Simulation summary

ordered Lu2TiMg0.5Zn0.5N in I4/mmm, no. 139, on the lattice of Sc4Ti2MgZnN2; PBEsol (remark: without LO-TO splitting); top optical phonon: 615 cm⁻¹
hexagonal sodium phosphide; PBEsol (remark: without LO-TO splitting); top optical phonon: 237 cm⁻¹
La2S2Se in Immm, no. 71; r2SCAN (remark: without LO-TO splitting); top optical phonon: 263 cm⁻¹
Y2CaO4 in Cmcm, no. 63; r2SCAN+D3(BJ) (remark: without LO-TO splitting); top optical phonon: 611 cm⁻¹
InCo in Pm-3m, no. 221; r2SCAN (remark: without LO-TO splitting); top optical phonon: 201 cm⁻¹
GaZn2Cu in P4/mmm, no. 123; PET-MAD-S 1.6 (machine-learned potential) (remark: without LO-TO splitting); top optical phonon: 236 cm⁻¹
sodium lutetium sulfide in R-3m, no. 166; r2SCAN (remark: without LO-TO splitting); top optical phonon: 290 cm⁻¹
Zn3CaSeTe3 in R3m, no. 160; LDA (remark: without LO-TO splitting); top optical phonon: 241 cm⁻¹
SnCaS3 in R-3c, no. 167; HSE06 (remark: without LO-TO splitting); top optical phonon: 361 cm⁻¹
Na2KSbSeS3 in Cm, no. 8; PBEsol (remark: without LO-TO splitting); top optical phonon: 369 cm⁻¹
TiNiAs in P63/mmc, on the lattice of HfNiAs; r2SCAN (remark: without LO-TO splitting); top optical phonon: 336 cm⁻¹
Y6Zn3AlGa2 in Immm, +3.6% uniaxial strain along [001], other dimensions held; PBEsol (remark: without LO-TO splitting); top optical phonon: 258 cm⁻¹
GaAl3As2PSb in Pm, -1% biaxial strain in the (001) plane; r2SCAN (remark: without LO-TO splitting); top optical phonon: 413 cm⁻¹
YPd in Cmcm, +2.4% uniaxial strain along [010]; r2SCAN (remark: without LO-TO splitting); top optical phonon: 160 cm⁻¹
AuSr2O4 in I4/mmm, no. 139; HSE06 (remark: without LO-TO splitting); top optical phonon: 641 cm⁻¹
PbNi5 in R32, no. 155; EAM (force field) (remark: without LO-TO splitting); top optical phonon: 216 cm⁻¹